formula  symmetry  system  theory  remark  result
AuCs2PI6  P4/mmm, no. 123  -  r2SCAN meta-GGA  doubtful  density of electronic states g(E) within roughly 0.2 eV on either side of the Fermi level 0.298 states/eV per atom
In2Ga3As3Bi2  R3m, no. 160  -  DFT-LDA  -  density of electronic states g(E) within roughly 0.2 eV on either side of the Fermi level 0.171 states/eV per atom
B2 MoW  Pm-3m, no. 221  -4.5% uniaxial strain along [111], other dimensions held  r2SCAN meta-GGA  -  density of electronic states g(E) within roughly 0.2 eV on either side of the Fermi level 0.466 states/eV per atom; ΔE vs. the undeformed cell 54.79 meV/atom; applied uniaxial stress (σ > 0 for tension) -26.27 GPa
SnZnLa  Ima2, no. 46  +0.8% uniaxial strain along [010]  DFT (PBEsol)  -  density of electronic states g(E) within roughly 0.2 eV on either side of the Fermi level 0.576 states/eV per atom
Si5Ge4Sn  R3m  -  r2SCAN meta-GGA  -  density of electronic states g(E) within roughly 0.2 eV on either side of the Fermi level 0.067 states/eV per atom
cubic NbSrO3  -  -  vdW-DF-cx  -  density of electronic states g(E) within roughly 0.2 eV on either side of the Fermi level 0.245 states/eV per atom
Hf2S2SeTe  P3m1, no. 156  on the lattice of Mo2S2SeTe  rev-vdW-DF2  -  density of electronic states g(E) within roughly 0.2 eV on either side of the Fermi level 0.726 states/eV per atom
AlNi  R-3m, no. 166  +1.6% uniaxial strain along [1-100]  AM05  -  density of electronic states g(E) within roughly 0.2 eV on either side of the Fermi level 0.395 states/eV per atom; Fermi-surface average of v_F 6.392 10⁵ m/s